| compound | symmetry | system | method | remark | Sn off-centering distance d_off [angstrom] |
|---|---|---|---|---|---|
| zinc-blende GaP | - | Sn_Ga defect, charge state +1 | r²SCAN | - | 0.00 |
| wurtzite ZnO | P6₃mc | Sn_Zn defect, charge state +2 | r²SCAN | - | 0.04 |
| 4H-SiC | - | Sn_C defect, 4H host, spin-1/2 defect on the hexagonal carbon lattice site, net charge +1 | r²SCAN | rough, as its electronic state depends on the k-points | 0.04 |
| cubic GaAs | - | Sn_Ga defect, charge state +1 | r²SCAN | - | 0.00 |